Computed values

* simple cubic As: LDA (remark: doubtful) DOS within ~0.2 eV of EF 0.405 states/eV per atom